Calculated properties

Task: estimate the DFT (r2SCAN) result for SmHfZr4GeNbO16 (#1).
Answer: volumetric mass density 6.72 g/cm³ and energy relative to competing phases 33 meV atom⁻¹

Q: What does a model fitted to full electron-phonon transport (PBEsol, on bands fitted to HSE06's, with spin-orbit coupling) give for BaSe2 (#15)?
A: The highest direction-averaged hole power factor (PF), modeled by a fit to full matrix elements is 4.2 μW/(cm K²).